- hexagonal AlPtHf in P-62c, Au-on-Pt substitution (9-fold site), substitution level 1/12: rVV10 density of states within about 0.4 eV of the Fermi energy 0.402 states/eV per atom
- orthorhombic Co3MoW2 in Pmm2, (110) slab, d_slab = 4.3 Å: PBEsol density of states within about 0.2 eV of the Fermi energy 1.192 states/eV per atom